Calculations on MoWSi4 (space group P4/nmm) with PBEsol yield a near-Fermi-level density of states (DOS, window half-width ≈ 0.4 eV) of 0.113 states/eV per atom.

Calculations on MgIn₂SiSn₂ (space group Ibam) with r2SCAN yield a near-Fermi-level density of states (DOS, window half-width ≈ 0.4 eV) of 0.344 states/eV per atom.